- amorphous Si3N4 with 4.3 NH2 and 4.3 NH per nm², etch step (*N)2SiF2 + HF(g) → (*N)SiF3 + *NH (HF breaking the Si-N back bond; once the site has reacted with 1 HF), at the Si that starts bonded to F at 1.59, F at 1.61, N at 1.73 and N at 1.75 Å, whose 1.73 Å bond breaks, 1.16 nm² cell: rev-vdW-DF2//r2SCAN+rVV10 (remark: r2SCAN+rVV10 missed its lab check on barriers; a proton is already shared or passed in the adsorbed state; its edge-sharing tetrahedra may be unusually reactive; one patch of a glass that a learned potential made; one site of one small amorphous model; the surface is metastable, as it has a lower form) activation energy from the adsorbed state 1.43 eV
- otherwise H-covered Ge(001)-2×1, reaction GeH3CH3(g) → GeH2CH3* + H* (dissociative adsorption) at the two atoms of one dimer (bare Ge and bare Ge), 2.56 nm² cell: RPBE//r2SCAN+rVV10 (remark: r2SCAN+rVV10 missed its lab check on barriers) activation energy from the adsorbed state 0.52 eV, energy of the transition state above the separated reactants 0.68 eV, reverse activation energy 1.75 eV, overall activation energy, largest rise from any state to a later one 0.68 eV
- hydroxylated (0001) surface of α-quartz SiO2 with 9.7 geminal Si-OH groups per nm², etch step (*O)2SiF2 + HF(g) + MeOH(g) → (*O)SiF3 + *OH + CH3OH(g) (HF breaking the Si-O back bond, with MeOH as the proton's relay), 1.44 nm² cell: HSE06-D3(BJ)//r2SCAN+rVV10 (remark: r2SCAN+rVV10 missed its lab check on barriers; a higher saddle may lie on the way; a lower path may exist) activation energy from the adsorbed state 1.74 eV, ΔETS vs. isolated reactants 0.33 eV, ΔE‡_rev (adsorbed products → TS) 0.70 eV, overall activation energy (maximum energy rise from any state to any later state, desorption included) 1.74 eV
- Si(100)-(2×1), with one Cl on each dimer atom, etch step Cl2(g) → Cl (on a further Si) + Cl (on a further Si and its neighbour Si), with the surface's Si-Si parted (the first reaction of Cl2 near the C-Si dimer bond of (*Si)2(*SiCl)CCl; C in place of the reacting Si atom), 1.18 nm² cell: HSE06-D3(BJ)//r2SCAN+rVV10 (remark: r2SCAN+rVV10 missed its lab check on barriers; a higher saddle may lie on the way; a lower path may exist; another bond may react more easily) activation energy from the adsorbed state 0.75 eV, ΔETS vs. isolated reactants 0.56 eV, reverse activation energy 1.92 eV, overall activation energy (maximum energy increase from any state to any subsequent state) 0.75 eV
- otherwise clean GaN(10-10), reaction NH3(g) + Cl* → NH2* + HCl(g) (exchange with a surface group; the molecule's H atom bonds to the surface group's Cl atom, and the rest of the molecule stays on the surface) at a surface Ga atom, a neighbouring N bears H, 1.32 nm² cell: RPBE//r2SCAN+rVV10 (remark: not checked against measurements; a higher saddle may lie on the way; the barrier may be largely the molecule's release from another site) activation energy from the adsorbed state 2.57 eV, energy of the transition state above the separated reactants 1.35 eV, ΔE‡_rev (adsorbed products) 0.08 eV, overall activation energy, largest rise from any state to a later one, with desorption included 2.65 eV